{"formula": "Sn2TiSiO6", "sg": "R3", "xc": "r²SCAN+rVV10", "theoretical band gap [eV]": 1.61}
{"formula": "TiNb5W2Al4", "sg": "I4mm", "xc": "DFT (r2SCAN)", "lowest optical phonon at the zone centre (negative if imaginary) [cm⁻¹]": 44.60}
{"formula": "ZrSn2S3Se3", "sg": "P3m1", "xc": "r²SCAN+D3(BJ)", "lattice constant a [Å]": 3.738, "lattice constant c [Å]": 18.18, "density [g/cm³]": 4.997, "mean distance to the nearest neighbour [Å]": 2.619}
{"formula": "Sr6ZrO8", "sg": "Fm-3m", "case": "at 4 GPa", "xc": "SCAN+rVV10", "theoretical band gap [eV]": 4.32}
{"formula": "SrRuNiO6", "sg": "P312", "xc": "MACE-MPA-0 (machine-learned potential)", "remark": "without LO-TO splitting", "top optical phonon [cm⁻¹]": 631}
{"formula": "Y5In", "sg": "P4/mmm", "xc": "vdW-DF2", "density of states within about 0.2 eV of the Fermi level [states/eV per atom]": 1.367}
{"formula": "Al2AsSb", "sg": "P3m1", "case": "-1.2% biaxial strain in the (10-10) plane", "xc": "hybrid DFT (HSE06)", "theoretical smallest direct gap [eV]": 0.848}
{"formula": "La6Al2NO", "sg": "Fm-3m", "xc": "DFT-PBEsol", "energy of formation [eV per atom]": -1.12}